{"compound": "RuMnTa2", "space_group": "Fm-3m, #225", "method": "r2SCAN meta-GGA", "permittivity at 633 nm (ε1)": 19, "permittivity at 633 nm (ε2)": 28}
{"compound": "Zr3TiSb2As2", "space_group": "P3m1", "method": "r2SCAN meta-GGA", "volume [Å³/atom]": 21.6}